Li2Ba2US5 (space group C2/m) by DFT-r2SCAN => electron effective mass mn* (density of states) 8.7 m0, effective DOS Nc (T = 300 K) 6.5e+20 cm^-3, energy difference from the first conduction band to the next with the same spin 0.12 eV, effective hole mass 2.3 m0, hole DOS effective mass 3.1 m0, NV (300 K) 1.4e+20 cm^-3
tetragonal boropollucite CsSi2BO6 by DFT-r2SCAN => average partial charge on cesium by Bader partitioning 0.90 e, average partial charge on silicon by Bader partitioning 3.35 e, average partial charge on boron by Bader partitioning 2.47 e, average partial charge on oxygen by Bader partitioning -1.68 e